First-principles data

DFT (r2SCAN) gives InLu2Zr [No. 123] a volume of 25.4 Å³/atom.